Simulation summary

r²SCAN+rVV10 predicts that polar orthorhombic (Pca21) ZrO2 with Mg on 3.12% of the cation sites and compensating vacancies on 1.56% of the O sites (stress-free, one quasi-random Zr31MgO63 cell, lowest unconstrained path found for polarization reversal in 32 formula units) (remark: not checked against measurements) has a switching barrier of 28.3 meV per formula unit.